First-principles data

Task: estimate the HISS result for the rock-salt thorium mononitride (001) surface (#225) (12.8 Å film).
Answer: work function φ 1.80 eV
Experimentally, ThN (Fm-3m) has a work function of 3.1 eV.

Task: estimate the r2SCAN meta-GGA result for the Ga1 In2 Zr1 (100) surface (#139) (4.1 Å film).
Answer: work function φ 3.94 eV